First-principles data

monoclinic gallia, Pb incorporated on the Ga sublattice, on the Ga site with 6 O neighbours at a mean 2.00 Å, net spin 1 μB at charge 0 and 0 μB at charge -1
functional: DD-r²SCAN
remark: one charge is never the lowest (negative U)
mass-weighted displacement ΔQ between the charge states (0/-1): 2.23 amu^½ Å
largest displacement of an atom between the charge states (0/-1): 0.20 Å

ZB gallium(III) arsenide, Sn incorporated on the Ga sublattice neighboring an As vacancy, net spin 0 μB at charge +2 and 1 μB at charge +1
functional: DFT-HSE06
remark: one charge is never the lowest (negative U)
mass-weighted displacement ΔQ between the charge states (+2/+1): 5.31 amu^½ Å
largest displacement of an atom between the charge states (+2/+1): 0.57 Å